DFT results

| Formula | Space group | System | Theory | EA [eV] |
|---|---|---|---|---|
| B2NP(11-20) | No. 160 | 8.6 Å film | PW91 | 4.48 |